Computed values

Within DFT-r2SCAN, AgMgInSe3 [C222] is found to have a mass density of 4.89 g/cm3, an E_hull (compound itself excluded from the hull) of 13 meV per atom and a crystal binding energy relative to isolated atoms of 3.26 eV atom⁻¹. In the lab, BAs (F-43m) shows a density of 5.22 g/cm³. Within r2SCAN+rVV10, zinc-blende boron monoarsenide is found to have a mass density of 5.23 g/cm3, an E_hull (compound itself excluded from the hull) of 7 meV per atom and a crystal binding energy relative to isolated atoms of 4.80 eV atom⁻¹. spinel Sc2CdS4 was studied in DFT-r2SCAN, where its mass density equals 3.51 g/cm3, its E_hull (compound itself excluded from the hull) equals -21 meV per atom and its crystal binding energy relative to isolated atoms equals 4.81 eV atom⁻¹. tetragonal Ni6WV [P4/mmm] was studied in DFT-r2SCAN, where its mass density equals 10.83 g/cm3, its E_hull (compound itself excluded from the hull) equals 11 meV per atom, its crystal binding energy relative to isolated atoms equals 5.20 eV atom⁻¹ and its total density of states (TDOS) at EF equals 0.54 per eV per atom. Within r2SCAN+rVV10, tetragonal SmRbSe4 [P4/nbm] is found to have a mass density of 5.35 g/cm3 and an E_hull (compound itself excluded from the hull) of -17 meV per atom. orthorhombic Sn5Rh3Tb2 [Cmc2_1] was studied in DFT-r2SCAN, where its mass density equals 9.64 g/cm3, its E_hull (compound itself excluded from the hull) equals -17 meV per atom and its total density of states (TDOS) at EF equals 0.40 per eV per atom. Within optB86b-vdW, tetragonal Ta5Se2 [I4/mmm] is found to have a mass density of 13.43 g/cm3, an E_hull (compound itself excluded from the hull) of 3 meV per atom and a total density of states (TDOS) at EF of 0.64 per eV per atom. Within DFT-r2SCAN, monoclinic AlNbO4 (aluminum orthoniobate) [P2/c] is found to have a mass density of 5.07 g/cm3, an E_hull (compound itself excluded from the hull) of 15 meV per atom and a crystal binding energy relative to isolated atoms of 6.64 eV atom⁻¹.